Simulation summary

Task: estimate the PBE result for a sheet of NbWS2TeSe (remark: doubtful: it includes the strain energy of another functional's geometry).
Answer: energy of mixing from NbWS2Se2 and NbWS2Te2 as such sheets -2.590 meV/atom